Calculated properties

CaFCl [P63/mmc], -0.75% uniaxial strain along [1-100] by PBE+D3 => orientationally averaged effective hole mass (harmonic average) 1.397 m0
SnSSe [Cc], +1.6% uniaxial strain along [010] by GLLB-SC (remark: doubtful) => orientationally averaged effective hole mass (harmonic average) 0.700 m0